| Crystal | Symmetry | System | Theory | Remark | ΔE$_f$ [eV] |
|---|---|---|---|---|---|
| In$_6$AlAs$_5$Sb$_2$ | No. 1 | neutral Cu in an interstitial position (Cu$_\text{i}$), 28-atom supercell, elemental reference states | HSE06 | doubtful: it includes the strain energy of another functional's geometry | 1.6 |
| TiMo3S4Se4 | P3m1 | neutral Se vacancy (site 1 of 4), 36-atom cell, from the pure elements | HSE06+D3(BJ) | doubtful: it includes the strain energy of another functional's geometry | 3.7 |
| Ta$_2$CuAl$_5$ | No. 123 | neutral missing Ta atom (v$_\text{Ta}$) (next to 12 Al), 32-atom supercell, elemental reference states | r²SCAN | - | 1.1 |
| NaTlS3 | Cm | neutral Na vacancy, 30-atom cell, from the pure elements | PET-OMat-S (machine-learned potential) | - | 2.0 |
| MgZn$_5$S$_3$Te$_3$ | No. 156 | neutral missing Zn atom (v$_\text{Zn}$) (site 1 of 5), 36-atom supercell, elemental reference states | r²SCAN | - | 2.6 |
| ordered Cd$_{0.2}$Hg$_{0.2}$Zn$_{0.6}$Te | No. 1 | neutral Te self-interstitial (Te$_\text{i}$), 30-atom supercell, elemental reference states | r²SCAN | - | 2.1 |
| TaMnRuGa | No. 216 | neutral Ru-on-Ta antisite (Ru$_\text{Ta}$), 32-atom supercell, elemental reference states | MACE-MPA-0 (machine-learned potential) | - | 2.0 |
| Mn3Ga4 | R-3m | neutral Ga vacancy (11-fold site), 28-atom cell, Ga-rich | HSE06 | doubtful: it includes the strain energy of another functional's geometry | 0.6 |
| TaAu5 | Amm2 | neutral Au vacancy (site 3 of 5), 36-atom cell, Ta-rich | r²SCAN | - | 0.3 |
| ordered Sc$_{0.125}$In$_{0.75}$Ga$_{0.125}$N | No. 6 | neutral Ga-on-In antisite (Ga$_\text{In}$) (site 5 of 6), 32-atom supercell, elemental reference states | r²SCAN | - | -0.8 |
| orthorhombic perovskite ScVO$_3$ | - | neutral F in an interstitial position (F$_\text{i}$), 40-atom supercell, elemental reference states | HSE06 | doubtful: it includes the strain energy of another functional's geometry | -0.5 |
| In$_6$PAs$_5$ | No. 146 | neutral As-on-P antisite (As$_\text{P}$), 48-atom supercell, elemental reference states | PET-OMat-S (machine-learned potential) | - | 0.0 |
| Cs2V5O13 | I4mm | neutral Ne interstitial, 40-atom cell, from the pure elements | r²SCAN | - | 0.0 |
| CoNiCuAl$_2$ | No. 156 | neutral Co self-interstitial (Co$_\text{i}$), 30-atom supercell, elemental reference states | PET-OMat-S (machine-learned potential) | - | -1.3 |
| Ca$_6$Zn$_5$Sn | No. 71 | neutral missing Ca atom (v$_\text{Ca}$) (next to 6 Ca, 2 Sn and 6 Zn), 24-atom supercell, elemental reference states | LDA | doubtful: it includes the strain energy of another functional's geometry | 1.9 |
| MgCu3Zn9 | P-1 | neutral Mg-on-Cu antisite (next to 2 Cu and 8 Zn), 26-atom cell, from the pure elements | PET-OMat-S (machine-learned potential) | - | 0.7 |